Q: What does r²SCAN give for the neutral germanium vacancy (V_Ge) (site 4 of 4) in SnSi2Ge3 in P-4m2 (24-atom cell, from the pure elements) (remark: doubtful)?
A: The ΔE_f is 1.39 eV.

Task: estimate the MS-PBEl result for the neutral nitrogen self-interstitial (N_i) in TaNbN2 in P-3m1 (36-atom cell, from the pure elements) (remark: doubtful: it includes the strain energy of another functional's geometry).
Answer: ΔE_f 3.41 eV

Q: What does HSE06 give for a neutral Al-on-Sn antisite in Sr3Al2SnGe in Imm2 (35-atom cell, from the pure elements) (remark: doubtful: it includes the strain energy of another functional's geometry)?
A: The ΔE_f is 1.08 eV.

Task: estimate the PBEsol result for a neutral Sc interstitial in MgSc14Hf in P4/mmm (32-atom cell, from the pure elements).
Answer: ΔE_f 2.14 eV

Task: estimate the MACE-MPA-0 (machine-learned potential) result for the neutral nitrogen self-interstitial (N_i) in Ba3RuN3 in P63/m (28-atom cell, from the pure elements).
Answer: ΔE_f -0.36 eV

Task: estimate the PET-OMat-S (machine-learned potential) result for the neutral nickel vacancy (V_Ni) in UNi4Sn in F-43m (24-atom cell, from the pure elements).
Answer: ΔE_f 1.19 eV

Task: estimate the PET-OMAD-S (machine-learned potential) result for the neutral gallium self-interstitial (Ga_i) in Sr2IrCu3Ga4 in P-4m2 (30-atom cell, from the pure elements).
Answer: ΔE_f 1.30 eV

Q: What does r²SCAN+rVV10 give for a neutral Zr vacancy (14-fold site) in Zr6MnIn2 in P-62m (27-atom cell, from the pure elements)?
A: The ΔE_f is 3.12 eV.

Task: estimate the r²SCAN+SOC result for a neutral Ta-on-W antisite in Ta2WAl in P4/mmm (32-atom cell, from the pure elements).
Answer: ΔE_f 0.00 eV

Q: What does HSE06 give for the neutral manganese vacancy (V_Mn) in MnHfF6 in Fm-3m (32-atom cell, from the pure elements) (remark: doubtful: it includes the strain energy of another functional's geometry)?
A: The ΔE_f is 10.27 eV.

Task: estimate the rev-vdW-DF2 result for the neutral barium vacancy (V_Ba) in Ba2Bi2Se5 in P-3m1 (36-atom cell, from the pure elements) (remark: doubtful: it includes the strain energy of another functional's geometry).
Answer: ΔE_f 5.75 eV

Q: What does PET-OMat-S (machine-learned potential) give for the neutral tellurium vacancy (V_Te) (site 1 of 2) in CaMo6Te6 in P-6 (26-atom cell, from the pure elements)?
A: The ΔE_f is 2.40 eV.

Q: What does HSE06 give for a neutral Pd vacancy in ZrPdIn5 in P4/mmm (28-atom cell, from the pure elements) (remark: doubtful: it includes the strain energy of another functional's geometry)?
A: The ΔE_f is 1.74 eV.

Task: estimate the PBEsol result for neutral arsenic on the aluminum site (As_Al) in GaAl2BAs4 in Pmm2 (64-atom cell, from the pure elements).
Answer: ΔE_f 2.36 eV

Q: What does HSE06 give for the neutral silver vacancy (V_Ag) in Ag2CrGaO4 in C2/m (32-atom cell, from the pure elements) (remark: doubtful: it includes the strain energy of another functional's geometry)?
A: The ΔE_f is 1.69 eV.

Task: estimate the SevenNet-0 (machine-learned potential) result for neutral silver on the magnesium site (Ag_Mg) (next to 4 Ag, 8 Ca and 2 Mg) in Ca3Mg2Ag in C2/m (36-atom cell, from the pure elements).
Answer: ΔE_f -0.66 eV